Simulation summary

* hydroxylated α-cristobalite SiO2(101) (single silanols, 4.9 OH/nm²), band of the Si-O stretch of OH bonded to Si (mixed with the bend of OH bonded to Si; motion of the slab's own bonds; 5 modes per cell) at the reacting site before the step O-H* + Hf(NEtMe)4 → O-Hf(NEtMe)3* + HNEtMe, cell area 1.6 nm²: r2SCAN+rVV10 mean length of the stretching bonds 1.630 Å, Cartesian force constant between the bond's two atoms (along the bond) 26.4 eV/Å², share of the named motion in the band 51 %